trigonal Cr₃NiSb₄ [P3̄m1]
functional: DFT-PBEsol
a: 3.949 Å
lattice parameter c: 11.09 Å

monoclinic IrPtSi₂ [P2₁/m], (010) face, 7.1 Å thin film
functional: SCAN
workfunction: 5.01 eV

trigonal WMoSe₂Te₂ [P3m1], neutral W-on-Mo antisite, relative to the pure elements, supercell of 24 atoms
functional: PET-OMAD-S (machine-learned potential)
remark: doubtful: it includes the strain energy of another functional's geometry
defect formation energy: 0.50 eV

Sn2SeS3 [P-3m1]
functional: r2SCAN+rVV10
computed band-gap energy: 1.49 eV

SnPtS4 [C2/m], sheet, 2 layers
functional: HSE06@PBE
computed lowest direct band-gap energy E_dir: 2.377 eV

In₃Ga₃Se₄S₂, two-dimensional crystal
functional: DFT-PBEsol
remark: doubtful
conduction band minimum below the vacuum level: 4.21 eV

orthorhombic ZrTiN [Pmn2₁], (100) face, 6.3 Å thin film
functional: DFT-PBE
remark: doubtful: it includes the strain energy of another functional's geometry
surface energy: 2.38 J/m²

monoclinic Ga₂CO [Cm]
functional: r2SCAN+D3(BJ)
D(E) averaged from about 0.4 eV below to about 0.4 eV above E_F: 0.095 states/eV per atom